Calculated properties

r2SCAN+rVV10 gives orthorhombic TlCuAmSe3 (space group Cmcm) a N(E_F) of 0.48 per eV per atom.

DFT (r2SCAN) predicts that tetragonal SrMg2Cd4 (space group I4/mmm) has a N(E_F) of 0.27 per eV per atom.

DFT (r2SCAN) gives monoclinic Ti2PdSi2 (space group C2/m) a N(E_F) of 0.55 per eV per atom.

DFT (r2SCAN) gives orthorhombic LuPt (space group Pnma) a N(E_F) of 0.52 per eV per atom.

r2SCAN+rVV10 predicts that trigonal PbEu2S3 (space group P-3m1) has a N(E_F) of 0.10 per eV per atom.

DFT (r2SCAN) gives C15 LuRh2 (space group Fd-3m) a N(E_F) of 0.51 per eV per atom.

DFT (r2SCAN) predicts that tetragonal LaNiRhSnP (space group P4/nmm) has a N(E_F) of 0.58 per eV per atom.

DFT (r2SCAN) gives Sr2Zn4GaSn3 (space group P-4m2) a N(E_F) of 0.24 per eV per atom.

DFT (r2SCAN) gives Ca2Pt4GaSi3 (space group P-4m2) a N(E_F) of 0.46 per eV per atom.

DFT (r2SCAN) gives orthorhombic Sc2RhSi (space group Amm2) a N(E_F) of 0.66 per eV per atom.

DFT (r2SCAN) predicts that orthorhombic CoNi2Pt3 (space group Cmmm) has a N(E_F) of 0.94 per eV per atom.

r2SCAN+rVV10 predicts that trigonal Ba2PtBi6 (space group P-3m1) has a N(E_F) of 0.69 per eV per atom.

DFT (r2SCAN) predicts that tetragonal CaAu2Zn9 (space group I4_1/amd) has a N(E_F) of 0.30 per eV per atom.

DFT (r2SCAN) gives tetragonal Nb3Mo2Au (space group P4/mmm) a N(E_F) of 0.93 per eV per atom.

DFT (r2SCAN) gives tetragonal La2Ir4AlSn3 (space group P-4m2) a N(E_F) of 0.67 per eV per atom.

DFT (r2SCAN) gives tetragonal VMn2Ga5 (space group I4/mmm) a N(E_F) of 0.41 per eV per atom.

DFT (r2SCAN) predicts that hexagonal LaPd4B (space group P6/mmm) has a N(E_F) of 0.30 per eV per atom.

DFT (r2SCAN) predicts that orthorhombic Ti6AgIn5 (space group Cmmm) has a N(E_F) of 0.27 per eV per atom.

DFT (r2SCAN) gives tetragonal MnAu5Bi (space group P4/mmm) a N(E_F) of 0.35 per eV per atom.

DFT (r2SCAN) gives tetragonal Y4NiAl3 (space group P4/mmm) a N(E_F) of 0.35 per eV per atom.

DFT (r2SCAN) gives tetragonal PdPt15Cu4 (space group P4/mmm) a N(E_F) of 0.85 per eV per atom.

DFT (r2SCAN) gives U4C2N (space group R-3m) a N(E_F) of 1.11 per eV per atom.

DFT (r2SCAN) predicts that Cu2GaSe2S (space group Cc) has a N(E_F) of 0.50 per eV per atom.

DFT (r2SCAN) predicts that tetragonal Mg (space group I4/mmm) has a N(E_F) of 0.39 per eV per atom.

r2SCAN+rVV10 predicts that hexagonal K6VP4 (space group P6_3mc) has a N(E_F) of 0.88 per eV per atom.

r2SCAN+rVV10 gives monoclinic La6GeSb2Te3 (space group C2/m) a N(E_F) of 0.38 per eV per atom.

DFT (r2SCAN) gives hexagonal Y3RhIn2Al3 (space group P-62m) a N(E_F) of 0.32 per eV per atom.

DFT (r2SCAN) predicts that MgNiIn5 (space group P4/mmm) has a N(E_F) of 0.39 per eV per atom.

DFT (r2SCAN) predicts that monoclinic MnPt6Al5 (space group C2/m) has a N(E_F) of 0.27 per eV per atom.

DFT (r2SCAN) predicts that tetragonal K3CuF7 (space group P4/mbm) has a N(E_F) of 0.61 per eV per atom.

DFT (r2SCAN) predicts that orthorhombic Cu2AuSi (space group Pmm2) has a N(E_F) of 0.28 per eV per atom.

DFT (r2SCAN) predicts that tetragonal BaIr2GeB (space group I4mm) has a N(E_F) of 0.54 per eV per atom.